- Si(110), with one H on each top Si atom, etch step (*Si)(*SiH)2SiI + HI(g) → (*SiH)2SiI2 + *SiH (HI breaking the Si-Si back bond), 1.25 nm² cell: r2SCAN+rVV10 vibrational zero-point correction to ΔE‡ with respect to the pre-reaction adsorption complex -0.07 eV, zero-point energy correction to the TS energy with respect to the isolated reactants -0.05 eV, ZPE(adsorbed reactant state) − ZPE(separated reactants) 0.02 eV, ZPE correction to the reaction energy (separated reactants → product) 0.07 eV
- Ge(111), with one H on each top Ge atom, etch step (*Ge)2GeI2 + I(g) → (*Ge)GeI3 + *Ge• (I• breaking the Ge-Ge back bond; once the site has reacted with 1 HI), 1.25 nm² cell: r2SCAN+rVV10 (remark: its electronic state is in doubt) change in zero-point energy from the adsorbed state to the transition state -0.02 eV
- α-quartz SiO₂(101̄0) with 7.6 vicinal silanols per 100 Å², etch step (*O)3Si(OH) + HF(g) → (*O)2SiF(OH) + *OH (HF breaking the Si-O back bond), cell area 1.31 nm²: r2SCAN+rVV10 vibrational zero-point correction to ΔE‡ with respect to the pre-reaction adsorption complex -0.03 eV, zero-point energy correction to the TS energy with respect to the isolated reactants 0.06 eV, ZPE(adsorbed reactant state) − ZPE(separated reactants) 0.08 eV, ZPE correction to the reaction energy (separated reactants → product) 0.11 eV
- monoclinic HfO₂(1̄11) bearing 2.3 terminal OH, 2.3 bridging OH and 2.3 H₂O per nm² (hydroxylated), reaction O-H* + MoO2Cl2 → O-MoO2Cl* + HCl (first ligand exchange), cell area 1.31 nm²: r2SCAN+rVV10 (remark: other bonds change too; the saddle covers only part of the step) ΔZPE‡ relative to the adsorbed pre-reaction complex -0.05 eV, ZPE correction to the TS energy (relative to separated reactants) -0.01 eV
- OH/H-terminated Si₀.₅Ge₀.₅(100) (OH on Si and H on Ge in each dimer, alternating sides of the row), etch step (*Ge)2(*GeH)Si(OH) + H2O(g) → (*Ge)(*GeH)Si(OH)2 + *GeH (H2O breaking the Si-Ge back bond), at the Si atom initially bonded to one O (1.66 Å) and three Ge (2.38, 2.39, 2.46 Å), 2.39 Å bond cleaved, 1.22 nm² surface cell: r2SCAN+rVV10 (remark: one random arrangement of the alloy) vibrational zero-point correction to ΔE‡ with respect to the pre-reaction adsorption complex -0.02 eV, zero-point energy correction to the TS energy with respect to the isolated reactants 0.07 eV, ZPE(adsorbed reactant state) − ZPE(separated reactants) 0.09 eV, ZPE correction to the reaction energy (separated reactants → product) 0.03 eV